Computed values

formula & symmetry & system & method & remark & result \\
\hline
Y5RuCu4 & - & slab model of the (110) surface, slab thickness of about 7 Å & PBEsol & - & electronic density of states near the Fermi level (within about 0.2 eV) 0.841 states/eV per atom \\
Co2AuSi4 & R-3m & Ag-on-Au substitution, site fraction 1/4 & vdW-DF3-opt2 & - & electronic density of states near the Fermi level (within about 0.4 eV) 0.381 states/eV per atom \\
Mn2AlB2 MAB phase & Cmmm & Pd-on-Al substitution, site fraction 1/5 & r2SCAN & doubtful & electronic density of states near the Fermi level (within about 0.4 eV) 0.452 states/eV per atom; spin polarisation near the Fermi level -14.25 %; net spin magnetic moment per cell 16.96 Bohr magnetons; maximum local spin moment 2.774 Bohr magnetons \\
SrMg2Pt & R3m & - & OFR2 & - & electronic density of states near the Fermi level (within about 0.4 eV) 0.575 states/eV per atom \\
Ti3WZn2 & P4/mmm & Au-on-Zn substitution, site fraction 1/8 & PBEsol & - & substitutional energy -0.50 eV \\
ordered Sn0.1875Ge0.4375Si0.375 & R3m & neutral Si on the Ge site (site 4 of 7), supercell size: 48 atoms & LC-ωPBE & - & calculated maximum gap around the Fermi energy 4.269 eV; calculated occupied-unoccupied gap 4.269 eV \\
Pd3Au3Ga2 & P-62m & (10-10) surface, 6.1 Å film & PBEsol & - & E_surf 1.34 J/m^2 \\
CuF3 & C2/m & isolated sheet, 2-layer-thick film & r²SCAN+D3(BJ) & - & ionization energy 10.16 eV \\
ZrCuAl2 & P4/mmm & Ga-on-Al substitution, site fraction 1/16 & LDA & - & electronic density of states near the Fermi level (within about 0.4 eV) 0.403 states/eV per atom \\
Pd2In3 & P-3m1 & Ti-on-In substitution (6-fold site), site fraction 1/18 & PBEsol & - & electronic density of states near the Fermi level (within about 0.4 eV) 0.378 states/eV per atom \\
CaNiGa4 & Pmma & neutral Ca interstitial, supercell size: 24 atoms & PBEsol & - & electronic density of states near the Fermi level (within about 0.4 eV) 0.348 states/eV per atom \\
ordered SrNi2Ge0.5Si0.5 & P-3m1 & - & HSE06 & - & electronic density of states near the Fermi level (within about 0.2 eV) 0.457 states/eV per atom \\
SrSc4Zn5 (110) & P4/mmm & 4.8 Å thick film & PBEsol & - & electronic density of states near the Fermi level (within about 0.2 eV) 1.372 states/eV per atom \\
Ta4AuC2As & P-6m2 & - & PBEsol & without LO-TO splitting & highest optical phonon frequency at Γ 667 cm⁻¹ \\
CrAl3 (0001) & P63/mmc & 6.8 Å thick film & LDA & - & net spin moment 0.39 μB/atom \\
LiCaCoH6 & F-43m & - & LAK & - & CBM effective mass 0.75 m_0 \\